Calculated properties

| crystal | case | method | remark | equilibrium trap charge state with E<sub>F</sub> at E<sub>v</sub> of a-InGaZn<sub>4</sub>O<sub>7</sub> [e] | stable charge state with the Fermi level at the conduction band minimum of a-InGaZn<sub>4</sub>O<sub>7</sub> [e] |
|---|---|---|---|---|---|
| V_O–S complex near the a-Al<sub>2</sub>O<sub>3</sub>/a-InGaZn<sub>4</sub>O<sub>7</sub> interface | 0.1 Å into the a-Al<sub>2</sub>O<sub>3</sub> from interface 1 | HISS | one site in one model; shallow levels aren't counted; the defect moves or rebonds away from this site; includes a wider rearrangement of the stack; a charge that is stable in HSE06 wasn't tried in r2SCAN; its depth differs with its charge | 4 | 0.00 |